{"compound": "H-terminated Si(001)-(2×1)", "system": "reaction Ge2H6(g) + H* → GeH3* + GeH4(g) (exchange with a surface group; the molecule's Ge atom gives one of its own H atoms to the leaving group, and takes the surface's) at a surface Si atom, 2.36 nm² supercell", "method": "HSE06-D3(BJ)//r2SCAN+rVV10", "remark": "not checked against measurements", "reactant adsorption energy (negative if bound) [eV]": -0.54, "reaction energy after desorption of the gaseous product, relative to the separated reactants [eV]": -0.26, "energy change from separated reactants to products still adsorbed on the surface [eV]": -0.49, "ΔE_des of the gaseous product [eV]": 0.23}